compound; symmetry; theory; D(E_F) [per eV per atom]
NASICON-type Ti2P3O12; -; DFT (r2SCAN); 0.43
monoclinic Zn3CoSc6; P21/m, #11; DFT (r2SCAN); 0.62
tetragonal Al4IrGe; I41/amd, #141; DFT (r2SCAN); 0.29
tetragonal Ga8Ag; I4/mmm, #139; DFT (r2SCAN); 0.36
tetragonal ZnRhLaGe2; I-4m2, #119; DFT (r2SCAN); 0.46
Sc5PdPt4; P4/mmm; DFT (r2SCAN); 0.54
Y3IrPt2Sn3; P-62m; DFT (r2SCAN); 0.39
Nb2Cr3Mn; R-3m; DFT (r2SCAN); 0.70
ZrPt5As; P4/mmm; DFT (r2SCAN); 0.36
tetragonal La8SiBi5; I-4, #82; r2SCAN+rVV10; 0.81
orthorhombic Zn2PdCaGe; Imm2, #44; DFT (r2SCAN); 0.47
tetragonal ordered Hf1.5Zr0.5Zn; P4/mmm, #123; DFT (r2SCAN); 0.65
tetragonal Pt5Ca2Si2; P4/mmm, #123; DFT (r2SCAN); 0.33
Ti4ZnSnN2; P-6m2; DFT (r2SCAN); 0.54
tetragonal Ga4ZnPt3Sr2; P-4m2, #115; DFT (r2SCAN); 0.46
hexagonal GaZrCo2; P63/mmc, #194; DFT (r2SCAN); 0.57
monoclinic InAu2Cu2; C2/m, #12; DFT (r2SCAN); 0.29
B2 CoZr; Pm-3m, #221; DFT (r2SCAN); 0.52
Ba3Cu4As4; C2/m; DFT (r2SCAN); 0.16
monoclinic Pt8Ni2Ge; C2/m, #12; DFT (r2SCAN); 0.74
cubic Au4YCa3; Im-3m, #229; DFT (r2SCAN); 0.64
tetragonal Pt9Mg2Y; P4/mmm, #123; DFT (r2SCAN); 0.80
orthorhombic Ga4Ir4Mg3; Immm, #71; DFT (r2SCAN); 0.33
cubic ZnCo2Ge; Fm-3m, #225; DFT (r2SCAN); 0.34